DFT results

Task: estimate the PBE+D3(BJ) result for AgH4InO4 [P2/m] (remark: without LO-TO splitting).
Answer: ω_max(Γ) 3708 cm⁻¹

Task: estimate the DFT-LDA result for BaSrCl4 [P4/mmm, tetragonal].
Answer: G_VRH 15.95 GPa, Young's modulus E in the Hill approximation 43.07 GPa, elastic tensor component C11 68.00 GPa, elastic tensor component C12 41.14 GPa and elastic tensor component C13 33.28 GPa

Task: estimate the GGA-PBE result for MnTe [Fm-3m, cubic] (biaxially strained by +1.5% in the (111) plane) (remark: not the ground state).
Answer: total magnetic moment per atom 2.15 μ_B/atom

Q: What does r²SCAN give for ZrO2 [P42/nmc] (-1.5% biaxial strain in the (001) plane)?
A: The calculated bandgap is 4.75 eV.
In the lab, unstrained ZrO2 (tetragonal, P42/nmc) shows a band gap of 5.8 eV.